First-principles data

crystal & symmetry & case & functional & result \\
\hline
ordered W$_{0.5}$Mo$_{0.5}$S$_{0.5}$Te$_{1.5}$ & P3m1, trigonal & -1% uniaxial strain parallel to [11-20] & HSEsol & calculated energy gap 0.9 eV \\
Ge$_{2}$SbInTe$_{5}$ & P3m1, trigonal & - & rVV10 & formation energy -0.1 eV/atom \\